Calculated properties

mBEEF gives CuHg$_{2}$BSe$_{2}$S$_{2}$ [C2] (1/1 superlattice) an energy of formation of -0.20 eV per atom. MACE-MPA-0 (machine-learned potential) gives Rh8CuNi [P4/mmm] (1 + 1 superlattice) an energy of formation of 0.03 eV per atom. PET-OMat-S (machine-learned potential) predicts that CaC2-type lanthanum dicarbide has an energy of formation of -0.24 eV per atom. In the lab, it shows a formation enthalpy of -17 kcal/mol (298 K). LDA predicts that Ta$_{2}$Nb$_{2}$C$_{3}$ [R$\bar{3}$m] (2/2 superlattice) (remark: doubtful: it includes the strain energy of another functional's geometry) has an energy of formation of -0.69 eV per atom. rSCAN predicts that ordered LaZr$_{0.5}$Ti$_{0.5}$Ge [P$\bar{4}$m2] (remark: doubtful: it includes the strain energy of another functional's geometry) has an energy of formation of -0.71 eV per atom. OFR2 predicts that V2Cu2AlIn [P4/nmm] (2 + 2 superlattice) (remark: doubtful: it includes the strain energy of another functional's geometry) has an energy of formation of -0.08 eV per atom. HSE predicts that Fe$_{2}$CoNi$_{4}$W [P4/mmm] (1/1 superlattice) (remark: doubtful) has an energy of formation of 0.00 eV per atom. r²SCAN predicts that HfTiNi3CuGa2 [P3m1] (2 + 2 superlattice) has an energy of formation of -0.51 eV per atom.